| compound | space group | method | remark | result |
|---|---|---|---|---|
| NdSe2 | P21/c | r2SCAN+rVV10 | may be too low, without LO-TO splitting | highest phonon frequency ω_max 208 cm^-1 |
| Ag3HfF7 | Cm | r²SCAN | - | highest phonon frequency ω_max 559 cm^-1; highest LO phonon frequency at Γ 559 cm^-1 |